{"compound": "borophosphosilicate glass with three B and two P to 14 Si (modelled as Si28B6P4O75)", "system": "reaction P-O + HCl → P-Cl + H-O of one molecule with one P-O bond, at one 1.56 Å bond picked for a low transition state, with the attacked P bonded to 4 O, and the leaving O to 1 P and 1 Si at an angle of 134° to the bond, in the product", "method": "r2SCAN+rVV10", "remark": "the glass is a bond-switching model", "distance from the attacked P to the leaving O [Å]": 2.87, "distance from the attacked P to the molecule's Cl [Å]": 2.01, "distance from the molecule's Cl to the transferred H [Å]": 2.92, "distance from the leaving O to the transferred H [Å]": 0.97}